When the SrCl2(110)/ZrS3(001) heterojunction is calculated with r2SCAN+rVV10 with HSE06 band edges, the ΔEv (SrCl2 relative to ZrS3) is -0.658 eV and the ΔEc (SrCl2 relative to ZrS3) is 4.02 eV.
When the InGaO3(11-20)/cubic GeTe(100) heterojunction is calculated with r2SCAN+rVV10 with HSE06 band edges, the ΔEv (InGaO3 relative to GeTe) is -3.53 eV and the ΔEc (InGaO3 relative to GeTe) is -0.516 eV.
We ran r2SCAN+rVV10 with HSE06 band edges on the CdTe(110)/ZnSe(110) heterojunction and found that its ΔEv (CdTe relative to ZnSe) is 0.489 eV and its ΔEc (CdTe relative to ZnSe) is -0.561 eV. Measurements on the interface of ZnSe with CdTe find a valence band offset of 0.2 eV (in size, (100) face, ZnSe on CdTe(100), photoemission) and a conduction band offset of 0.96 eV (in size, (100) face, ZnSe on CdTe(100), photoemission).
We ran r2SCAN+rVV10 with HSE06 band edges on the KNbO3(010)/LaTaO4(100) heterojunction and found that its ΔEv (KNbO3 relative to LaTaO4) is -0.795 eV and its ΔEc (KNbO3 relative to LaTaO4) is -2.50 eV.